Calculated properties

PBEsol run on cubic BeCuP (space group No. 216) finished: static εr = 21
r2SCAN run on tetragonal Na2Ag2Cl3Br (space group No. 123) finished: static εr = 10
LDA run on cubic Mg3ZnS4 (space group No. 215) finished: static εr = 7
PBEsol run on CdGa4P4Se (space group R3m), +1% uniaxial strain along [0001] (remark: doubtful) finished: static εr = 13